Simulation summary

PBE0-D3(BJ)//ωB97X-D3(BJ) predicts that the gas-phase dissociative ionization e⁻ + ScEt2(NH2) → ScEt2⁺ (rearranged) + NH2 + 2 e⁻ (remark: not checked against measurements) has a thermochemical threshold E_th(0 K) of 9.57 eV. HSE06 ΔSCF gives a Si atom (bonded to 4 O at 1.57 to 1.79 Å; 3.3 Å from the defect's centre; 3.6 Å into the amorphous SiO2 from the interface) at an O vacancy (charge +2; 1.3 Å into the amorphous SiO2 from the interface) in a stack of amorphous SiO2 on the (-201) surface of β-Ga2O3 (remark: atoms' shifts narrowly missed their lab check; one small model of the interface; includes a wider rearrangement of the stack; atoms move off their sites; the frozen core made Si's shifts 12% too large in test molecules) a Si 2p binding energy shift relative to the average inside the defect-free amorphous SiO2 of 1.38 eV. PW6B95-D3(BJ)//ωB97X-D3(BJ) predicts that an intermediate of the gas-phase ligand exchange Ti(N(CH3)2)2Cl2 + AlH3 → TiH(N(CH3)2)2Cl + AlH2Cl (singlet, with both the old and the new bonds) (remark: not checked against measurements) has an enthalpy relative to the separated reactants at 298 K of -99.5 kJ/mol. r²SCAN gives a single interstitial Re atom in a-Ru80P20 (starting positions at the largest voids, after relaxation, mean over sites) (remark: not checked against measurements; a learned potential made the glass) a heat of solution relative to bulk Re of 0.89 eV and a solution energy at the saddle point of the lowest-barrier hop, relative to bulk Re of 2.11 eV. HSE06 ΔSCF on r2SCAN geometries gives an O atom (neighbours Ga at 1.86 Å (which has 4 O), Ga at 1.92 Å (3 O), In at 2.11 Å (6 O); 3.03 Å from the defect) at an O vacancy with one H 2.7 Å away (charge -1; as H on metal; the missing O was bonded to 1 In, 1 Ga and 1 Zn; the metals nearest to the vacant site are Ga at 1.6 Å, Zn at 1.7 Å, In at 2.3 Å, Zn at 3.2 Å and Zn at 3.7 Å) in a-InGaZnO (In:Ga:Zn = 5:1:6) (remark: not checked against measurements; a learned potential made the glass; it may ionize in a larger cell; metals trap two of the electrons, and in HSE06 such forms are almost never as stable as charge +1; without the cell's charged background, about 0.2 eV higher per unit of positive charge) an O 1s BE shift vs. mean O BE of the defect-free film of 0.24 eV. r²SCAN gives an O atom (bonded to 3 In and 1 Zn; to 2 In and 1 Zn without the defect; 3.18 Å from the defect) at interstitial H (charge -1; as a hydroxyl; nearest metals Zn at 2.5 Å, In at 2.7 Å, In at 2.9 Å, In at 2.9 Å and In at 3.1 Å) in amorphous In-Zn oxide (In:Zn = 5:1) (remark: not checked against measurements; a learned potential made the glass; it may ionize in a larger cell; metals trap two of the electrons, and in HSE06 such forms are almost never as stable as charge +1; includes a lasting rearrangement of the glass; without the cell's charged background, about 0.2 eV higher per unit of positive charge; with the core hole its sign may differ) a ΔE_B(O 1s, initial state) with respect to the pristine-film O average of 0.04 eV and an initial-state chemical shift of the O 1s XPS binding energy from the same atom's defect-free value of 0.26 eV. r2SCAN ΔSCF on r2SCAN+rVV10 geometries predicts that a C atom (bonded to H, 2 C and Ru; one of 4 alike) of intact adsorbed tricarbonyl(1,3-cyclohexadiene)ruthenium on clean (0001) surface of ruthenium (θ = 0.99 nm⁻²) (remark: not checked against measurements; at best metastable, as a reacted form is lower; a charge-transfer final state, so the main line may lie higher) has a core-level C 1s binding-energy shift (relative to C bonded to H, 2 C and Ru in gaseous Ru(chd)(CO)3, a mean over 4 such atoms, after adding the adsorbate-free surface's work function) of -1.55 eV and a final-state (screening) part of the C 1s shift (relative to C bonded to H, 2 C and Ru in gaseous Ru(chd)(CO)3, a mean over 4 such atoms, after adding the adsorbate-free surface's work function) of -2.16 eV. r2SCAN+rVV10 gives cleavage fracture on (0001) planes in Bi2Se3 (R-3m) (tetradymite structure, symmetric Se/Se termination, planes 2.80 Å apart at the cut) (remark: on a k-mesh that may miss the band edges) a calculated bandgap at a rigid opening displacement of 0.15 Å of 0.65 eV, a calculated bandgap at a rigid opening displacement of 0.3 Å of 0.69 eV, a calculated bandgap at a rigid opening displacement of 0.45 Å of 0.72 eV, a calculated bandgap at a rigid opening displacement of 0.6 Å of 0.74 eV, a calculated bandgap at a rigid opening displacement of 0.8 Å of 0.75 eV and a calculated bandgap at a rigid opening displacement of 1.05 Å of 0.77 eV.